PBEsol gives a neutral vacancy on the Br sublattice (VBr) in a sheet of Ge2PBr (+2% in-plane biaxial strain, 32-atom supercell) (remark: doubtful) a work function of 5.05 eV.

PBE gives the (11-20) surface of Al3PAs2 in P3m1 (4.0 Å film) an ionization potential of 5.76 eV.

PBEsol predicts that a substitutional Bi impurity at the Ge site (BiGe) in ordered Ge0.125Si0.875 in Amm2 (on 1 of 4 sublattice sites) (remark: doubtful) has a substitution energy of 1.38 eV.

PBE+D3(BJ) predicts that a neutral Ga vacancy (site 3 of 4) in Ga4SeS3 in P3m1 (32-atom cell) (remark: doubtful: the moment doesn't fit the electron count, so bands are partly filled on this k-mesh) has a net spin moment of the cell of 0.562 μB and a largest spin moment on one atom of 0.051 μB.

HSE06@PBE gives ordered ZnS0.75Se0.25 in P3m1 a theoretical widest gap near the Fermi level of 2.709 eV and a theoretical gap between filled and empty levels of 2.709 eV.

PBE+D3(BJ) predicts that W2MoS5Se in Cm has an electron effective mass of 0.66 m_e.

LDA gives a (010)-oriented surface of Ag2CuSn intermetallic in P2_1/m (9.1 Å thick layer) (remark: doubtful: it includes the strain energy of another functional's geometry) a surface energy of 0.95 J/m2.

PBE0@PBE gives the (11-20) surface of SnGeSSe in R3m (4.0 Å film) a theoretical smallest direct gap of 2.724 eV.

PBE gives a (11-20)-oriented surface of ordered Ga0.5Al0.5As0.5Sb0.5 in P3m1 (6.3 Å thick layer) an ionization potential of 5.03 eV.

PBE gives a (100)-oriented surface of Mg3F2Br4 in I4/mmm (7.8 Å thick layer) a mean distance to the nearest neighbour of 2.277 Å, a distance between the film's outermost nuclei of 7.953 Å and a shortest distance between two atoms of 1.905 Å.

PET-MAD-S 1.6 (machine-learned potential) gives a substitutional Pb impurity at the Hf site (PbHf) in hafnium titanium nitride (HfTi2N3) in I4/mmm (on 1 of 5 sublattice sites) a substitution energy of 7.89 eV.

PBEsol predicts that a (001)-oriented surface of B19 PtTi (14.5 Å thick layer) has a mean distance to the nearest neighbour of 2.694 Å, a distance between the film's outermost nuclei of 12.36 Å and a shortest distance between two atoms of 2.662 Å.

PBEsol gives a substitutional N impurity at the O site (NO) (site 2 of 3) in TiSi3O8 in Immm (on 1 of 24 sublattice sites) (remark: doubtful) a largest spin moment on one atom of 0.274 μB.

vdW-DF-cx gives a (110)-oriented surface of BPC2 in P222_1 (5.7 Å thick layer) an ionization potential of 4.81 eV.

PBEsol predicts that a neutral O vacancy (site 1 of 6) in InGa2AlO6 in Cm (30-atom cell) has a mean outward shift of the defect site's first shell of neighbours of -0.138 Å and a largest shift of a host atom of 0.423 Å.

r2SCAN predicts that LaLu5Al2O12 in Cm has an electron effective mass of 0.41 m_e.

PBEsol gives CoAgCu2 intermetallic in P-6m2 a lowest optical phonon at the zone centre (negative if imaginary) of 58.94 cm⁻¹.

r2SCAN gives a neutral vacancy on the S sublattice (VS) (site 2 of 6) in magnesium cadmium zinc sulfide (MgCd4ZnS6) in P3m1 (36 atoms per supercell) a theoretical widest gap near the Fermi level of 2.067 eV and a theoretical gap between filled and empty levels of 2.067 eV.

PBEsol predicts that a substitutional Pb impurity at the As site (PbAs) in barium lanthanum arsenide (Ba3LaAs2) in C2/m (on 1 of 10 sublattice sites) has a lattice constant a of 6.847 Å, a lattice constant b of 17.57 Å, a lattice constant c of 4.691 Å, a mean distance from the doped site to its 9 nearest neighbours of 3.504 Å and a change in volume per atom of 2.409 %.

r2SCAN gives the (010) surface of LiBO2 in P21/c (4.4 Å film) (remark: doubtful: the cell's symmetry or starting geometry may have kept it from a lower structure) a surface energy of 1.08 J/m2.

PBEsol gives a neutral vacancy on the Ru sublattice (VRu) in CsCl-type ruthenium monosilicide in Pm-3m (32 atoms per supercell) a density of states within about 0.4 eV of the Fermi level of 0.213 states/eV per atom.

SevenNet-l3i5 (machine-learned potential) gives ZrNb intermetallic in P2_1/m (remark: doubtful: it relaxed to a cell whose proportions differ from the given one's by over 8%) a volume of 20.7 Å³/atom.

PBEsol predicts that a neutral vacancy on the Au sublattice (VAu) (next to 10 Au and 2 Sb) in gold antimonide (Au5Sb) in R32 (24 atoms per supercell) has a mean outward shift of the defect site's first shell of neighbours of -0.055 Å and a largest shift of a host atom of 0.194 Å.

r2SCAN predicts that a (0001)-oriented surface of CaMg2Bi2 intermetallic in P-3m1 (15.2 Å thick layer) has a theoretical smallest direct gap of 1.208 eV.

HSE06@PBE gives a (10-10)-oriented surface of indium gallium phosphide (InGa2P3) in P6_3mc (6.8 Å thick layer) a theoretical band gap of 1.98 eV.

rigid-ion Morse (force field) gives Ba2ZrSnO6 in P4/mmm a volume of 14.4 Å³/atom.

r2SCAN gives a substitutional vanadium impurity at the Sb site in TaSbO5 in Amm2 (on 1 of 4 sublattice sites) (remark: doubtful: it includes the strain energy of another functional's geometry) a substitution energy of -2.95 eV.

PBEsol+D3 gives a nanosheet of BiSbTe3 in R3m (1 monolayer) a theoretical smallest direct gap of 1.056 eV.

r2SCAN predicts that Ga substituting for Ge in A15 Nb3Ge in Pm-3n (1 in 8) has a substitution energy of 0.42 eV.

SevenNet-0+D3(BJ) (machine-learned potential) gives ordered MoS0.5Se1.5 in C2/m a formation energy of -0.82 eV/atom.

revPBE predicts that a substitutional Pb impurity at the In site (PbIn) (site 1 of 2) in ordered InAl0.5Ga0.5S3 in R3 (on 1 of 6 sublattice sites) (remark: doubtful) has a net spin moment of the cell of 0.245 μB and a largest spin moment on one atom of 0.034 μB.

PBE+D2 predicts that ordered K0.5Na0.5CuMoN2 in P-42m (remark: doubtful: it includes the strain energy of another functional's geometry) has an energy of mixing from KCuMoN2 and NaCuMoN2 in the P-4m2 structure of 23.78 meV/atom.